DFT results

BaRh2Sb in R-3m, (10-10) surface, 3.9 Å film
functional: GGA-PBEsol
remark: doubtful: the average over energy may be far from the value at the Fermi level itself, and can even change the other way
mean density of states in a window of roughly ±0.2 eV centred on EF: 0.509 states/eV per atom

Ca8Mg4Pd11AuAs16 in I-4m2
functional: r²SCAN
mean density of states in a window of roughly ±0.4 eV centred on EF: 0.343 states/eV per atom

YBr3 in R-3, sheet, 3 layers
functional: HISS
CBM depth below vacuum: 3.0 eV

La-Ir compound La3Ir in Pnma, (100) slab, 7.3 Å thin film
functional: HSE
computed bandgap energy: 0.0 eV

Cs2MnF2Cl4 in I4/mmm
functional: GGA-PBEsol
magnetic moment: 0.3 Bohr magnetons per atom

Ta2NbWC3 in R3m, neutral W-on-Ta antisite (3-fold site), 28-atom cell, from the pure elements
functional: vdW-DF-C09
remark: doubtful: it includes the strain energy of another functional's geometry
defect formation energy: 0.8 eV

hafnium zirconium titanium selenide (Hf2ZrTiSe8) in P2, 2D form, 2 monolayers
functional: rev-vdW-DF2
ionisation energy: 5.5 eV

Co-Ir-Pt-Al compound CoIrPt4Al8 in C2/m
functional: MACE-MPA-0 (machine-learned potential)
average volume per atom: 15 Å³/atom